When hexagonal AgBSn in P6₃/mmc is calculated with DFT (LDA) (remark: without LO-TO splitting), the highest zone-center phonon frequency is 593 cm⁻¹.
When B1 HfN (at 6 GPa) is calculated with DFT (PBE) (remark: without LO-TO splitting), the highest zone-center phonon frequency is 509 cm⁻¹.